DFT results

Crystal; Space group; Theory; Remark; Net moment [μB/atom]
Yb2GeS4; Pnma; r²SCAN+rVV10; the magnetic order is undecided; 0.0
NbAlF8; P-1; optB86b-vdW; -; 0.0
Ta3CsO6; P63/mcm; r²SCAN; -; 0.0
Co3UB2; P6/mmm; r²SCAN; -; 0.3
Fe4Ir3Al; Immm; r²SCAN; -; 1.8
CdZn4Se5; I-4; r²SCAN+rVV10; -; 0.0
Mg2Au3NbO6; C2/m; HSE; -; 0.0
TaTiBa2O6; Fm-3m; r²SCAN; the magnetic order is undecided; 0.1